Calculated properties

At the DFT (LDA) level, CuCd$_{2}$O$_{2}$Cl$_{2}$ [I4/mmm] shows an average volume per atom of 14.4 Å³ per atom.